DFT results

[r²SCAN] Mg4RhPt2Au in No. 166: Au NQCC (absolute value) = 30.1 MHz, max. NQR freq. (Au) = 15.1 MHz
[r²SCAN] ordered TaMnIrGa0.5Al0.5 in No. 115: Ir NQCC (absolute value) = 49.5 MHz, max. NQR freq. (Ir) = 28.1 MHz
[r²SCAN] Sc2Ir2Zn in No. 15: Ir NQCC (absolute value) = 770 MHz, max. NQR freq. (Ir) = 398 MHz
[r²SCAN+rVV10] CaAu2GeS4 in No. 23: Au NQCC (absolute value) = 632 MHz, max. NQR freq. (Au) = 316 MHz
[r²SCAN+rVV10] Rb2AuBr5 in No. 107: Au NQCC (absolute value) = 40.2 MHz, max. NQR freq. (Au) = 20.1 MHz
[r²SCAN] Pd4Au4Zn in No. 139: Au NQCC (absolute value) = 99.1 MHz, max. NQR freq. (Au) = 50.7 MHz
[r²SCAN] Ca7In2Ga in C2/c: Ga NQCC (absolute value) = 14.7 MHz, max. NQR freq. (Ga) = 7.33 MHz
[r²SCAN] Ca2Ir2Si2B in No. 12: Ir NQCC (absolute value) = 124 MHz, max. NQR freq. (Ir) = 70.7 MHz
[r²SCAN] TiIrCu in Cmcm: Ir NQCC (absolute value) = 275 MHz, max. NQR freq. (Ir) = 141 MHz
[r²SCAN] Zr2CuAu in No. 99: Au NQCC (absolute value) = 176 MHz, max. NQR freq. (Au) = 88.0 MHz
[r²SCAN+rVV10] Rb2Hg2PdBr2Cl6 in C2/m: Hg NQCC (absolute value) = 455 MHz, max. NQR freq. (Hg) = 230 MHz
[r²SCAN] MgAu2In in No. 10: Au NQCC (absolute value) = 113 MHz, max. NQR freq. (Au) = 56.5 MHz
[r²SCAN] CaAu4Zn9 in I4/mcm: Au NQCC (absolute value) = 150 MHz, max. NQR freq. (Au) = 74.8 MHz
[r²SCAN] Sc3Au2Ga3 in No. 189: Au NQCC (absolute value) = 137 MHz, max. NQR freq. (Au) = 68.3 MHz
[r²SCAN] NiAuZn2 in No. 123: Au NQCC (absolute value) = 43.4 MHz, max. NQR freq. (Au) = 21.7 MHz, ηQ(Zn) = 0.06
[r²SCAN] TaRuIrPt in No. 47: Ru NQCC (absolute value) = 26.3 MHz, max. NQR freq. (Ru) = 7.07 MHz, electric field gradient (EFG) Vzz at iridium nuclei = 6.17 ×10²¹ V/m², ηQ(Ir) = 0.39, Ir NQCC (absolute value) = 122 MHz, max. NQR freq. (Ir) = 62.4 MHz
[r²SCAN+rVV10] KHg2RhBr8 in P-1: Hg NQCC (absolute value) = 199 MHz, max. NQR freq. (Hg) = 111 MHz
[r²SCAN] ScIrO4 in No. 14: Ir NQCC (absolute value) = 341 MHz, max. NQR freq. (Ir) = 193 MHz
[r²SCAN] Nb6MoIr in No. 38: Ir NQCC (absolute value) = 75.1 MHz, max. NQR freq. (Ir) = 40.1 MHz
[r²SCAN] Ti2MnCoPt2Al2 in No. 115: Mn NQCC (absolute value) = 6.30 MHz, max. NQR freq. (Mn) = 1.89 MHz, electric field gradient (EFG) Vzz at cobalt nuclei = -0.26 ×10²¹ V/m², Co NQCC (absolute value) = 2.62 MHz, max. NQR freq. (Co) = 0.561 MHz
[r²SCAN+rVV10] Rb3AuTe2 in No. 167: Au NQCC (absolute value) = 671 MHz, max. NQR freq. (Au) = 335 MHz
[r²SCAN] Ca2OsO6 in No. 136: Os NQCC (absolute value) = 111 MHz, max. NQR freq. (Os) = 57.8 MHz
[r²SCAN+rVV10] Cs2Hg2PdCl8 in No. 12: Hg NQCC (absolute value) = 464 MHz, max. NQR freq. (Hg) = 235 MHz
[r²SCAN+rVV10] Ca2Au2Bi in Cmmm: Au NQCC (absolute value) = 373 MHz, max. NQR freq. (Au) = 189 MHz